Computed values

Crystal  System  Functional  Remark  Result
rutile TiO$_{2}$ with 2 Al_Ti and 1 V_O per 16-f.u. cell  lowest arrangement found, (101) film strained 50% of the way to the lattice of IrO2, space group Cm, the ideal rutile cell's axes  LDA  not checked against measurements; the rutile cell can't hold a distortion that may lower it; functionals give different space groups; for one orientation of the dopants  lattice constant a 4.562 Å; lattice constant b 4.488 Å; lattice constant c 2.916 Å; volume per formula unit 29.85 Å³; largest deviation of a cell angle from 90° 1.0 degrees
adsorbed N(CH$_{3}$)$_{3}$ on Al/Rh-terminated RhAl(110)  -  r2SCAN+rVV10//rev-vdW-DF2  the same calculation in rev-vdW-DF2 missed its lab check on binding energies  harmonic free energy of adsorption at 10 Pa (200 °C) 0.15 eV; harmonic free energy of adsorption at 10 Pa (300 °C) 0.40 eV; harmonic free energy of adsorption at 10 Pa (400 °C) 0.65 eV